First-principles data

An O atom (bonded to 1 In, 1 Ga and 1 Zn; 3.04 Å from the defect) at interstitial H (charge -1; as H on metal; nearest metals In at 1.8 Å, Zn at 1.9 Å, Zn at 2.1 Å, Zn at 2.3 Å and In at 3.2 Å) in InGaZnO₄ (amorphous, quench rate = 3 K/ps) was studied in DFT (r2SCAN) (remark: not checked against measurements; a learned potential made the glass; usually not the lowest form at this charge; includes a lasting rearrangement of the glass; without the cell's charged background, about 0.2 eV higher per unit of positive charge; with the core hole its sign may differ), where its initial-state O 1s core-level shift (CLS) from the mean O binding energy in the defect-free film equals -0.64 eV and its initial-state ΔBE(O 1s) vs. the same atom without the defect equals -0.35 eV.